DFT results

monoclinic NbGaO₄(001) surface in C2/m, 18.9 Å film by r2SCAN meta-GGA → theoretical direct gap Eg,dir 3.968 eV
NaN3 in C2/m, (100) surface, 17.7 Å film by optB86b-vdW → theoretical direct gap Eg,dir 4.073 eV
trigonal AlGa₂PAs₂(112̄0) surface in P3m1, 8.0 Å film by PBE+D3(BJ) → theoretical direct gap Eg,dir 1.551 eV
LiI, (110) film, about 11 Å thick, with H for the outermost I by DFT (PBEsol) → theoretical direct gap Eg,dir 2.785 eV
rhombohedral ordered ZnS₀.₅Te₀.₅(112̄0) surface in R3m, 6.1 Å film by DFT (PBE) → theoretical direct gap Eg,dir 1.956 eV
zinc-blende ZnS in F-43m, (110) surface, 11.4 Å film by HSE06@PBE → theoretical direct gap Eg,dir 3.592 eV; vs measured: bulk ZnS (zincblende, F-43m): band gap = 3.54 eV (300 K, direct)
trigonal ordered Ge₀.₂₅Si₀.₇₅ in P3m1 by PBE0@PBE → theoretical direct gap Eg,dir 1.996 eV
trigonal Al₃As₂Sb(112̄0) surface in P3m1, 6.2 Å film by DFT (PBE) (remark: doubtful: the gap is so narrow that the bands may be crossed or inverted) → theoretical direct gap Eg,dir 0.135 eV
monoclinic VCa₂N₃ in C2/c by PBE0 → theoretical direct gap Eg,dir 3.623 eV
tetragonal AlGa₂As₂Sb in I4̄m2 by HSE06 hybrid DFT → theoretical direct gap Eg,dir 0.911 eV
monoclinic VTaO₅(010) surface in P2₁/m, 5.6 Å film by HSE06 hybrid DFT → theoretical direct gap Eg,dir 3.672 eV
beta-Ge₃N₄(0001) surface, 4.6 Å film by HSE06@PBE → theoretical direct gap Eg,dir 1.598 eV
beta-ZrI₂, 2D sheet, 2 layers by HSE06@PBE → theoretical direct gap Eg,dir 0.841 eV; vs measured: bulk ZrI2 (β (WTe2 type), Pmn21): band gap = 0.1 eV (approximate, electrical)
monoclinic SnGe₂Te₃(010) surface in Cm, 8.6 Å film by HSE06 hybrid DFT → theoretical direct gap Eg,dir 1.286 eV
monoclinic PbLiOI(010) surface in C2/m, 4.1 Å film by r2SCAN+rVV10 → theoretical direct gap Eg,dir 3.463 eV
monoclinic ordered Al₀.₇₅In₀.₂₅N(010) surface in Cm, 6.4 Å film by HSE06 hybrid DFT → theoretical direct gap Eg,dir 2.905 eV